{"compound": "Sb-doped 3C-SiC (F-43m) with 3.7% of the C sites substituted (1.8×10²¹ cm⁻³)", "system": "non-SOC calculation, ordered array of neutral impurities, host at its undoped r2SCAN lattice constants", "method": "r2SCAN", "remark": "not checked against measurements", "scattering potential of the dopant for conduction electrons (product of cell volume and r.m.s. matrix element, wave vector change 0.96 Å⁻¹, 0.89 eV from the band edge) [eV Å³]": 110}
{"compound": "C on O's site near the interface of amorphous SiO2 on amorphous InGaZnO4 (model 2)", "system": "1.7 Å into the amorphous SiO2 from interface 1", "method": "r2SCAN", "remark": "one site in one model; one charge is only metastable; the same calculation in HSE06 missed its lab check", "E(+1/0) − E_V, with E_V of amorphous InGaZnO₄ [eV]": 2.44}
{"compound": "Ru", "space_group": "P6₃/mmc", "system": "Al_Ru at the unstable stacking fault along the 1/3[11̄00] slip path on (0001)", "method": "r2SCAN", "QTAIM charge of Al in the site adjacent to the fault plane [e]": 1.92, "nearest-neighbour distance of Al at the site closest to the fault plane [Å]": 2.628, "Bader charge of Al far from the fault [e]": 2.06, "shortest bond length of Al in the bulk-like region away from the fault [Å]": 2.665, "relaxation volume at a bulk-like site far from the fault plane [Å3]": 0.6}
{"compound": "In₂O₃ with an amorphous structure", "system": "H atom (neighbours In at 1.84 Å (which has 5 O), In at 2.20 Å (3 O); nearest O at 2.62 and 2.73 Å) at an O vacancy holding two H (charge 0; as two H on metals; the missing O was bonded to 4 In; nearest metals In at 2.0 Å, In at 2.1 Å, In at 2.9 Å, In at 3.2 Å and In at 3.6 Å)", "method": "LAK on r2SCAN geometries", "remark": "such values missed their lab check, which had only other elements; a learned potential made the glass; the structure isn't a minimum in HSE06", "²H quadrupole coupling constant C_Q [MHz]": 0.047, "electric-field-gradient (EFG) asymmetry η": 0.27}
{"compound": "β-Si3N4", "space_group": "P63/m", "system": "Zn on Si's site, in its lowest form at each charge", "method": "r2SCAN", "remark": "not checked against measurements", "lowest principal value of the defect elastic dipole, q = -2, Fermi energy at the valence-band maximum (expansion positive) [eV]": 11.0, "intermediate principal double-force moment of the defect (elastic dipole, positive = expansive), charge -2, Fermi level at the top of the valence band [eV]": 16.4, "largest elastic dipole eigenvalue at charge -2, Fermi energy at the valence-band maximum (positive if the lattice expands) [eV]": 17.0}
{"compound": "rutile TiO₂ supercell (12 formula units) containing 1 oxygen vacancy and 1 Ba substituting for Ti", "system": "most stable of the configurations considered, sp. gr. P1, a ≤ b (ideal rutile axes), single domain at 0 K, cell fixed at its stress-free shape and volume", "method": "LDA", "remark": "the same calculation in r2SCAN+rVV10 missed its lab check; the rutile cell is probably only metastable; the rutile cell is partly reconstructed; the rutile cell can't hold a distortion that may lower it; the cell is polar, so this may be a frozen ferroelectric's response; undoped rutile TiO2 comes out much too soft", "smallest principal static dielectric constant ε_s,min": 55.8, "principal static dielectric constant ε_2 (ε_1 ≤ ε_2 ≤ ε_3)": 64.3, "highest principal value of the static permittivity tensor": 122}
{"compound": "a 6-atom Ta cluster on bare Si(100), with buckled dimers (p(2×2))", "system": "lowest form found, unreacted with the surface", "method": "HSE06+D3(BJ)//r2SCAN+rVV10", "remark": "the same calculation in r2SCAN+rVV10 missed its lab check; an atom lies within the surface; a larger cell may hold a lower, longer shape; rests on an intact structure that is metastable against reacting with the surface; the program warned about an electronic state; the flat form isn't level", "binding energy per atom relative to free atoms (positive = bound) [eV]": 7.23, "splitting energy into 4-atom + 2-atom adsorbed clusters [eV]": 1.53}
{"compound": "amorphous In-Ga-Zn oxide (In:Ga:Zn = 1:1:2)", "system": "O atom (bonded to 1 In, 1 Ga and 1 Zn at 1.83 to 2.12 Å), defect-free, quenched sample 5", "method": "HSE06 on r2SCAN geometries", "remark": "such values missed their lab check; a learned potential made the glass", "¹⁷O NMR quadrupolar coupling parameter C_Q [MHz]": 5.86}